Simulation summary

formula  case  method  remark  result
NTi  substitutional As impurity at the N site paired with a N-site vacancy, lowest-energy structure on the migration pathway  r²SCAN  a rival form or path lies close; not checked against measurements  relaxation volume 14.6 Å³
wet-etch step in which liquid water breaks the Si-C bond of Si(OH)3-CH2SiH3 (cluster model for SiC or SiCO)  no further explicit waters, etchant at 1 mol/L, direct path with no adduct  ωB97M-V/C-PCM//B3LYP-D4  this method missed its lab check; the change with temperature is unreliable  log10 of the Eyring rate per bond in s⁻¹ (80 °C, in pure water) -18.4; log10 of the Eyring rate per bond in s⁻¹ (160 °C, in pure water) -13.6
the gas-phase dissociation RuCpEt(CO)⁺ → RuCp(CO) + C2H5⁺  -  ωB97M-V//ωB97X-D3(BJ)  not checked against measurements  dissociation energy at 0 K 3.91 eV
adsorbed tantalum cluster of 6 atoms on clean TaC(100)  prior to any reaction with the substrate  PBEsol  the same calculation in r2SCAN+rVV10 missed its lab check; a larger cell may hold a lower, longer shape  energy of the heaped or upright form less the flat-lying form 1.38 eV
amorphous InGaZnO4 (cooled at 3 K/ps)  O atom (neighbours Ga at 1.81 Å (which has 4 O), Zn at 2.01 Å (4 O), In at 2.13 Å (5 O); 2.88 Å from the defect) at an O vacancy (charge 0; the missing O was bonded to 1 In and 2 Ga; nearest metals Ga at 1.5 Å, Ga at 1.7 Å, In at 2.4 Å, In at 3.2 Å and Ga at 3.6 Å)  r²SCAN  such values missed their lab check; a learned potential made the glass  quadrupole coupling C_Q of ¹⁷O 5.13 MHz; field-gradient asymmetry η 0.07
free pair of neutral boron and titanium atoms  energetically lowest electronic state obtained  scalar-relativistic r²SCAN  -  highest occupied orbital energy (0.35 Å apart) -4.46 eV; highest occupied orbital energy (0.4 Å apart) -3.88 eV; highest occupied orbital energy (0.45 Å apart) -2.82 eV; highest occupied orbital energy (0.5 Å apart) -2.01 eV; highest occupied orbital energy (0.6 Å apart) -1.29 eV; highest occupied orbital energy (0.7 Å apart) -1.23 eV
a 6-atom Mo cluster on monolayer WSe2  lowest heaped or upright form  r²SCAN+rVV10  -  shortest Mo-Mo distance within the cluster 2.36 Å; shortest distance to a surface Se atom 2.45 Å; net Bader charge on the cluster 1.09 e; net Hirshfeld spin moment on the cluster 0.0 μB; adhesion energy against the free cluster frozen in this shape (positive if bound) 4.59 eV
am-In2O3  O atom (bonded to 4 In; to 3 In without the defect; 3.45 Å from the defect) at interstitial H (charge -1; as a hydroxyl; nearest metals In at 2.6 Å, In at 2.7 Å, In at 2.7 Å, In at 3.2 Å and In at 3.2 Å)  LAK on r²SCAN geometries  such values missed their lab check; a learned potential made the glass; it may ionize in a larger cell; metals trap two of the electrons, and in HSE06 such forms are almost never as stable as charge +1; includes a lasting rearrangement of the glass  quadrupole coupling C_Q of ¹⁷O 4.70 MHz